Computed values

hybrid DFT (HSE06) predicts that V_Ga near the interface of SiO₂ on polar Al₀.₂₅Ga₀.₇₅N surfaces (site 5.8 Å inside Al₀.₂₅Ga₀.₇₅N from interface 1, where the metal face (0001) of Al₀.₂₅Ga₀.₇₅N meets SiO₂, with 4 N nearest neighbours) (remark: one site in one model) has a net spin magnetic moment in charge state -3 of 0.00 μ_B and a shortest distance between N atoms on opposite sides of the vacancy, charge state -3 of 3.46 Å. hybrid DFT (HSE06) gives the C_Si defect near the polar-face SiO₂/4H-SiC interface (0.9 Å into the amorphous SiO2 from interface 2, the C face, (000-1), of 4H-SiC against SiO2, at a site bonded to 1 C + 3 O) (remark: one site in one model) a net spin magnetic moment in charge state -1 of 1 μ_B, a C–O bond length, the shortest bond of the C atom, in charge state -1 of 1.340 Å, a Q(C) from IAO analysis, charge state -1 of 0.34 e and a largest atomic Hirshfeld spin population, on C, charge state -1 of 0.41 μ_B.